Relaxed structures from a DFT study of a free-standing 0.42 nm diameter [001] nanowire of ZrSi2 (Cmcm); 3 atoms per repeat

They can include metastable forms, forms that only their symmetry keeps from distorting, and reference structures, such as a clean host or a free molecule. Many lattices were held, and may come from another functional.

A wire (2 Si and 1 Zr atoms), relaxed in PBEsol:
3
Lattice="3.664 0 0 0 14.1 0 0 -7.05 12.211" pbc="T F F"
Zr 0.916 4.156 4.857
Si 2.748 3.935 6.626
Si 0.916 2.484 6.833

A wire (2 Si and 1 Zr atoms), relaxed in r2SCAN:
3
Lattice="3.664 0 0 0 14.1 0 0 -7.05 12.211" pbc="T F F"
Zr 0.916 4.155 4.852
Si 2.748 3.932 6.633
Si 0.916 2.488 6.831

A wire (2 Si and 1 Zr atoms, spin-polarized), relaxed in r2SCAN:
3
Lattice="3.664 0 0 0 14.1 0 0 -7.05 12.211" pbc="T F F"
Zr 0.916 4.231 4.809
Si 2.748 3.832 6.563
Si 0.916 2.512 6.944
